[WC] AuAlS2 in R-3m: hole effective mass (harmonic mean over directions) = 0.614 mₑ
[r²SCAN+D3(BJ)] monoclinic Hg3CdO4 in #6: theoretical density = 10.53 g/cm3, mean nearest-neighbour (NN) spacing = 2.077 Å, a-axis length = 3.478 Å, b = 5.216 Å, cell parameter along the c axis = 6.873 Å, angle β between the conventional lattice vectors a and c = 100.2 degrees
[LDA] tetragonal Ca8Sb5Te in #82: average DOS within approximately ±0.4 eV of the Fermi level = 0.485 states/eV per atom
[HSE06] tetragonal PbF3 in #139: theoretical density = 4.793 g/cm3, mean nearest-neighbour (NN) spacing = 2.117 Å, average distance from Pb to its 6 nearest neighbors = 2.253 Å
[PBEsol] cubic AlFeCrHf in #216, (110) surface, 8.6 Å film (remark: doubtful): net magnetic moment μ = 0.79 μB per atom
[PBEsol] Zr4Bi3 in I-43d, Sn substituting for Bi, 1 in 12: average DOS within approximately ±0.4 eV of the Fermi level = 0.758 states/eV per atom
[optPBE-vdW] rhombohedral GaAuS2 in #166, (11-20) surface, 5.4 Å film (remark: doubtful: it includes the strain energy of another functional's geometry): E_surf = 0.49 J/m2
[HSE06] Mo6Ni7 in R-3m: average DOS within approximately ±0.4 eV of the Fermi level = 0.782 states/eV per atom